Computed values

Q: What does B3LYP-D4/C-PCM with 12 explicit outer waters give for aqueous [Ta(NH2O)(OH)4(H2O)] (pentagonal bipyramidal, singlet, ligand bound by 1 O on N and 1 amine N; ligand, in any protonation state: hydroxylamine)?
A: The mean bond length from Ta to the ligand's O on N is 2.034 Å, the average distance from tantalum to the coordinated amino nitrogen is 2.198 angstrom, the average tantalum–hydroxide bond distance is 1.992 angstrom, the d_avg(Ta–OH₂) is 2.265 angstrom, the number of hydrogen bonds donated to outer-sphere water molecules is 6 and the count of accepted hydrogen bonds from outer-sphere water is 6.